Calculated properties

- gas-phase ion-pair formation e⁻ + PH(NEt2)2 → PH(NEt2)⁻ + NEt2⁺ (rearranged) + e⁻: PBE0-D3(BJ)//ωB97X-D3(BJ) (remark: not checked against measurements) thermochemical threshold energy at 0 K 7.17 eV
- the gas-phase ion-pair formation e⁻ + SbCl2(NEt2) → SbCl(NEt2)⁺ + Cl⁻ + e⁻: B2GP-PLYP-D3(BJ)//ωB97X-D3(BJ) (remark: not checked against measurements) thermochemical threshold energy at 0 K 6.48 eV
- gas-phase ion-pair formation e⁻ + Co(CO)2(NO)(NMe3) → Co(CO)2(NO)⁻ + NMe3⁺ + e⁻: ωB97M-V//ωB97X-D3(BJ) (remark: not checked against measurements; spin-contaminated) thermochemical threshold energy at 0 K 7.26 eV
- gas-phase dissociative electron attachment e⁻ + AsMe2(OiPr) → AsMe2⁻ + OiPr: CCSD(T)//ωB97X-D3(BJ) (remark: not checked against measurements) thermochemical threshold energy at 0 K 2.54 eV
- gas-phase dissociative electron attachment e⁻ + GaH2(hmds) → GaH(hmds) + H⁻, hmds: bis(trimethylsilyl)amido: r2SCAN-D4//ωB97X-D3(BJ) (remark: not checked against measurements) thermochemical threshold energy at 0 K 2.57 eV
- the gas-phase dissociative ionization e⁻ + Al(EtCp)Me → Al(EtCp)⁺ + CH3 + 2 e⁻: CCSD(T)//ωB97X-D3(BJ) (remark: not checked against measurements) thermochemical threshold energy at 0 K 8.47 eV
- gas-phase dissociative electron attachment e⁻ + Pd(OH)(hfac) → Pd(hfac)⁻ + OH, hfac: hexafluoroacetylacetonato: ωB97M-V//ωB97X-D3(BJ) (remark: not checked against measurements) thermochemical threshold energy at 0 K 0.44 eV
- gas-phase dissociative ionization e⁻ + MnEt(CO)5 → Mn(CO)5 + C2H5⁺ + 2 e⁻: B2GP-PLYP-D3(BJ)//ωB97X-D3(BJ) (remark: not checked against measurements) thermochemical threshold energy at 0 K 9.62 eV
- gas-phase dissociative electron attachment e⁻ + Hf(iPr)(NMe2)3 → Hf(iPr)(NMe2)2⁻ + NMe2: PBE0-D3(BJ)//ωB97X-D3(BJ) (remark: not checked against measurements) thermochemical threshold energy at 0 K 3.94 eV
- gas-phase dissociative ionization e⁻ + P(NMe2) → P + NMe2⁺ (rearranged) + 2 e⁻: B2GP-PLYP-D3(BJ)//ωB97X-D3(BJ) (remark: not checked against measurements) thermochemical threshold energy at 0 K 8.51 eV
- gas-phase dissociative electron attachment e⁻ + BMe3(NHMe2) → BMe2(NHMe2)⁻ (as loosely held pieces) + CH3: PBE0-D3(BJ)//ωB97X-D3(BJ) (remark: not checked against measurements) thermochemical threshold energy at 0 K 4.69 eV
- gas-phase dissociative ionization e⁻ + Sn(Me-amd)2 → Sn(Me-amd) + Me-amd⁺ (rearranged) + 2 e⁻, Me-amd: N,N'-dimethylacetamidinato: PBE0-D3(BJ)//ωB97X-D3(BJ) (remark: not checked against measurements) thermochemical threshold energy at 0 K 11.17 eV